With DD-RSH-CAM, we obtain for B incorporated on the O sublattice (B_O) in quartz-type germania a closest boron–oxygen distance, charge state +3 of 1.30 Å, a distance of the B atom from the lattice site, charge +3 of 2.90 Å, a closest boron–oxygen distance, charge state +1 of 1.30 Å, a distance of the B atom from the lattice site, charge +1 of 2.52 Å, a closest boron–oxygen distance, charge state -1 of 1.28 Å and a distance of the B atom from the lattice site, charge -1 of 0.33 Å.

Calculations on the reaction O-H* + Hf(MeCp)2Me(OMe) → O-Hf(MeCp)2Me* + MeOH (Hf(MeCp)2Me(OMe) = methoxo(methyl)bis(methylcyclopentadienyl)hafnium) at a full inhibitor layer of (dimethylamino)trimethylsilane (bound by SiMe3(NMe2) + H* → SiC3H9* + C2H7N; 2.8 per nm²), less one molecule per cell, on a-SiO2 slab with 4.1 surface OH per nm² (lateral cell area: 1.45 nm²) with ωB97M-V//r²SCAN+rVV10 (remark: not checked against measurements; one patch of a glass that a learned potential made; the slab has a lower form) yield an energy of the adsorbed products relative to the separated reactants of -0.74 eV.

With r²SCAN, we obtain for Cu migration by the vacancy mechanism in Mo (Im-3m) (on Mo's site, paired with a vacancy of Mo) a Bader charge of Cu in the lowest-energy configuration of -0.37 e, a magnetic moment of Cu in the lowest-energy state of 0.0 μB, a ground-state relaxation volume of -9.2 Å³ and a shortest Cu-Mo distance in the lowest-energy state of 2.71 Å.

With r²SCAN with HSE06 band edges, we obtain for interstitial Ru (Ru_i) in baddeleyite (zirconium dioxide) (remark: a lower state may be missing; the carriers may be the host's own; a charge may not be stable) a most positive stable charge of 5 e.

Calculations on an isolated neutral Ti–Te atom pair (unrestricted formalism, lowest electronic state obtained) with scalar-relativistic ωB97M-V (remark: unlike r2SCAN's) yield a number of unpaired electrons (n_α − n_β) at r = 1.1 Å of 0.00, a number of unpaired electrons (n_α − n_β) at r = 1.3 Å of 2 and a number of unpaired electrons (n_α − n_β) at r = 1.4 Å of 2.

With LAK + defect scattering theory, we obtain for Hf on Cu's site in Cu (Fm-3m) a dilute-limit defect resistivity per at.% of 9.96 μΩ cm per at.%.

With r²SCAN ΔSCF on r²SCAN+rVV10 geometries, we obtain for an O atom (in CH3O3S; bonded to S, and to Al of the surface; accepting an H bond from O) of the adsorbed product of the step OH* + MeSO3H → O3SMe* + H2O on hydroxylated (0001) surface of α-Al2O3 with a bridging OH density of 15.3 nm⁻² (adsorbate coverage of 0.73 per nm²) (remark: not checked against measurements; the product may have lower forms) an O 1s binding energy minus that of O bonded to S in gaseous CH3SO3H of -1.84 eV, an initial-state part of the O 1s shift (relative to O bonded to S in gaseous MeSO3H) of -0.37 eV and a final-state (screening) part of the O 1s shift (relative to O bonded to S in gaseous MeSO3H) of -1.47 eV.

Calculations on RP-phase Sr5Ti4O13 ((001) film clamped to the lattice of SrMoO3, space group Cmc21) with r²SCAN+rVV10 (remark: not checked against measurements) yield an oxygen character of the valence-band-edge states of 0.98, a Ti character of the CBM of 0.91 and an O character of the CBM of 0.06.

With rev-vdW-DF2, we obtain for SiMe3(OEt) adsorbed on bare Ru(0001) (coverage 0.99 per nm², reacted: split into SiC4H11O (on Ru) and CH3 (on Ru), 1 Si-C bond opened) (remark: the same calculation in r2SCAN+rVV10 missed its lab check; other products may be lower) a reactive adsorption energy relative to the gas-phase molecule (negative = exothermic) of -1.50 eV.

With rev-vdW-DF2//r²SCAN+rVV10, we obtain for the reaction [C2H3O2]* + Ru(tmm)(CO)3 → [C2H3O2]Ru(tmm)(CO)2* + CO (Ru(tmm)(CO)3 = tricarbonyl(trimethylenemethane)ruthenium) at a full inhibitor layer of acetic acid (bound by AcOH + OH* → C2H3O2* + H2O; 3.8 per nm²) on disordered RuO2 layer on Ru(0001), with 3.8 OH per nm² (a model of ruthenium's native oxide) (1.57 nm² cell) (remark: not checked against measurements; an unconfirmed saddle; its electronic state is in doubt; one patch of a glass that a learned potential made) a ΔE_TS (vs. separated reactants) of 1.26 eV and a surface reaction barrier starting from the adsorbed state of 2.00 eV.

Calculations on scission of surface-bound CNH2 into surface-bound NH2 and a carbon adatom on the Al termination of RuAl(100) with harmonic transition-state theory on optB88-vdW//rev-vdW-DF2 (remark: the same calculation in rev-vdW-DF2 missed its lab check on barriers) yield a log10 of the forward rate coefficient in s⁻¹ at 200 °C of 7.8, a log10 of the forward rate coefficient in s⁻¹ at 300 °C of 8.8, a log10 of the forward rate coefficient in s⁻¹ at 400 °C of 9.6 and a log₁₀(k_−1/s⁻¹), reverse step, per site with θ = 1 for each reacting adsorbate, T = 300 °C of 0.5.

With ωB97M-V//ωB97X-D3(BJ), we obtain for the gas-phase dissociative ionization e⁻ + InMe3(thf) → InMe2(thf) + CH3⁺ + 2 e⁻ (thf: tetrahydrofuran) (remark: not checked against measurements) a reaction threshold energy from thermochemistry at 0 K of 12.60 eV.

Calculations on the etch reaction AlF3(s) + 2 THF(g) → AlF3(THF)2(g) of AlF3(s) (R-3c) with HSE06-D3(BJ)//r²SCAN+rVV10 (remark: only r2SCAN+rVV10 has a lab check's verdict) yield an overall reaction energy per removed atom of 0.78 eV.

With DD-r²SCAN, we obtain for Cd incorporated on the Hf sublattice (Cd_Hf) in baddeleyite-type hafnia (total magnetic moment 1 μB for q = +1 and 0 μB for q = 0) (remark: the same atoms are lower as another defect) a ΔQ (+1/0) of 3.23 amu^½ Å and a ΔR_max between charge states +1 and 0 of 0.17 Å.

Calculations on an In atom (bonded to 6 O; 3.89 Å from the defect) at an O vacancy (charge +2; the missing O was bonded to 1 In, 1 Ga and 2 Zn; nearest metals Zn at 1.9 Å, In at 2.4 Å, Zn at 2.8 Å, Ga at 2.8 Å and Ga at 3.6 Å) in amorphous In-Ga-Zn oxide (In:Ga:Zn = 2:1:1) with LAK on r²SCAN geometries (remark: such values missed their lab check, which had only other elements; a learned potential made the glass; includes a lasting rearrangement of the glass) yield a ¹¹⁵In quadrupolar coupling constant C_Q of -190 MHz.

With optB86b-vdW, we obtain for a 5-layer stack of GaS in AbbA BccB CaaC AbbA BccB stacking (atomic planes listed from the bottom, A/B/C for anions and a/b/c for cations) (remark: not checked against measurements) a unit-cell parameter frozen at the single-layer value of 3.592 Å, an interlayer binding energy per interface of 19.28 meV Å⁻², a ΔV (top vacuum − bottom vacuum) of -62.5 mV and an out-of-plane polarization P_2D (positive upward) of -0.553 pC/m.

Calculations on CH2CCH2_ads → CH2CCH_ads + H_ads on aluminum-terminated theta-phase CuAl2(001) with RPBE//rev-vdW-DF2 (remark: the surface itself rearranges) yield a forward barrier E_a,fwd, referenced to the adsorbed reactant of 1.38 eV and a saddle-point energy with respect to the gaseous reactant of -0.05 eV.

Calculations on an O atom (bonded to 2 In and 2 Ga at 1.87 to 2.64 Å) in amorphous In-Ga oxide (In:Ga = 3:1) (defect-free, quenched sample 2) with HSE06 on r²SCAN geometries (remark: such values missed their lab check; a learned potential made the glass) yield an electric quadrupole coupling constant C_Q of the O-17 nucleus of 4.04 MHz.

With PBE0-D3(BJ)//ωB97X-D3(BJ), we obtain for electron-impact cracking of SiHF gas to SiH⁺ + F + 2e⁻ (remark: not checked against measurements) a reaction threshold energy from thermochemistry at 0 K of 14.03 eV.

Calculations on the gas-phase dissociation SiCl2(OMe)⁺ → SiCl(OMe) + Cl⁺ with ωB97M-V//ωB97X-D3(BJ) (remark: not checked against measurements) yield a fragmentation energy at 0 K of 8.40 eV.

Calculations on ZrO2 in the tetragonal P42/nmc phase with 6.25% yttrium and 6.25% tantalum substitution on the cation sublattice (epitaxially strained to the (001) plane of the polar phase at -2% biaxial strain, in its own lowest-energy orientation, single Zr28Y2Ta2O64 SQS) with r²SCAN+rVV10 (remark: not checked against measurements) yield a shortest axis of the pseudocubic unit cell of 4.967 Å, an intermediate-length cell edge in the pseudocubic setting of 5.168 Å and a max(a_pc, b_pc, c_pc) of 5.217 Å.

With r²SCAN+rVV10, we obtain for one Zn atom on free-standing graphene with a six-atom hole (one ring) whose 6 rim atoms each carry one F (at the transition state for passing through) a distance of the atom from the monolayer mid-plane of 0.57 Å, a Zn Bader charge of 1.38 e, a nearest-neighbor Zn–F distance of 2.00 Å and an energy cost of deforming the sheet of 0.96 eV.

With RPBE, we obtain for Ta substituting for Si at the (112)[1-10] symmetric tilt grain boundary in C11b MoSi2 (one solute atom per 0.82 nm²) (remark: not checked against measurements; the solute relaxes over 1 Å off that site) an impurity segregation energy at the most favourable site with respect to a substitutional lattice site in bulk MoSi2 (negative = exothermic) of -2.09 eV.

With HSE06, we obtain for Cl incorporated on the As sublattice (Cl_As) in cubic gallium(III) arsenide (each chemical potential set to the energy per atom of the pure element) (remark: not checked against measurements) a ΔH_f (E_F = E_VBM + E_g/2) of 0.91 eV, a thermodynamically stable charge state at E_F = E_VBM + E_g/2 of 2 e, a formation energy at the VBM for charge state +2 of -0.44 eV and a formation energy at the VBM for charge state 0 of 1.77 eV.

With LDA on r²SCAN+rVV10 geometries, we obtain for a free-standing (-101) slab of monoclinic (P21/c) Hf0.5Zr0.5O2 with 8 cation layers (hafnium and zirconium occupying alternate planes, 1 HF added to each face of the 35 Å² cell) (remark: not checked against measurements; sensitive to the arrangement of H) an absolute vacuum-level difference between the two surfaces of 0.00 eV.

Calculations on wurtzite AlN with 16.7% Mg and 16.7% Si on the cation sublattice ((0001) film, -1% biaxial strain, one Al32Mg8Si8N48 SQS) with r²SCAN+rVV10 yield a V per cation of 20.66 Å³, a c/a lattice parameter ratio of 1.625, a ⟨u⟩ of 0.3791 and a mean in-plane stress (tensile positive) of -4.6 GPa.

With r²SCAN+rVV10, we obtain for one Bi atom on free-standing pristine monolayer 1T-PtSe2 (remark: not checked against measurements) a barrier to cross the sheet from its landing position of 2.70 eV.

With PBE0-D3(BJ)//ωB97X-D3(BJ), we obtain for the gas-phase dissociative ionization e⁻ + Ta(NtBu)(NH2)2 → Ta(NH2)2 + NtBu⁺ (rearranged) + 2 e⁻ (remark: not checked against measurements) a reaction threshold energy from thermochemistry at 0 K of 11.91 eV.

With r²SCAN-D4//ωB97X-D3(BJ), we obtain for the gas-phase ion-pair formation e⁻ + InH(OtBu) → In(OtBu)⁺ + H⁻ + e⁻ (remark: not checked against measurements) a reaction threshold energy from thermochemistry at 0 K of 8.41 eV.

With HSE06-D3//r²SCAN+rVV10, we obtain for BCl3 adsorbed on amorphous Si3N4 with 4.3 NH2 and 4.3 NH per nm² (coverage 0.86 per nm², intact) (remark: not checked against measurements; one small patch, and a learned potential made the glass; the surface is metastable, as it has a lower form) an adsorption energy (negative if bound) of -1.96 eV.

With rev-vdW-DF2, we obtain for Co(tmeda)Cl adsorbed on Co/Si-terminated CoSi(100) precovered with 16.6 Si per nm² (1.56 nm² cell, tmeda: tetramethylethylenediamine) (remark: this method missed its lab check on clean surfaces; an adsorbed state may be short-lived; it binds differently on the clean surface) a change in adsorption energy relative to the clean surface (positive = weaker binding) of -0.01 eV.

Calculations on an O atom (bonded to 2 In and 2 Zn; 3.83 Å from the defect) at interstitial H (charge -1; as a hydroxyl; nearest metals Zn at 2.4 Å, In at 2.5 Å, In at 2.5 Å, In at 2.6 Å and Ga at 2.9 Å) in low-density a-InGaZnO4 (ρ = 5.53 g/cm³) with HSE06 on r²SCAN geometries (remark: such values missed their lab check; a learned potential made the glass; it may ionize in a larger cell; metals trap two of the electrons, and in HSE06 such forms are almost never as stable as charge +1) yield an electric quadrupole coupling constant C_Q of the O-17 nucleus of 2.51 MHz.